Computed values

Within PBEsol, cubic BeTe in F-43m, No. 216 is found to have a static dielectric constant κ of 8.6.
Within r2SCAN+D4, tetragonal Al$_2$B$_3$N$_5$ in I-4m2, No. 119 (P = 8 GPa) is found to have a static dielectric constant κ of 8.9.
AlGaP2O8 in C2 was studied in r2SCAN, where its static dielectric constant κ equals 4.3.
Within PBEsol, Al3As2Sb in Imm2 (remark: doubtful) is found to have a static dielectric constant κ of 12.3.
Mg2GeSiP4 in I-4 was studied in PBEsol (remark: doubtful), where its static dielectric constant κ equals 11.8.
Within PBEsol, monoclinic BiTl$_2$YS$_4$ in P2/m, No. 10 (remark: doubtful) is found to have a static dielectric constant κ of 41.0.
La3YS6 in P3m1 (-1% biaxial strain in the (11-20) plane) was studied in r2SCAN, where its static dielectric constant κ equals 18.8.
monoclinic Al$_2$SrO$_4$ in C2, No. 5 ((010) biaxial strain, ε = +1.5%) was studied in r2SCAN, where its static dielectric constant κ equals 10.7.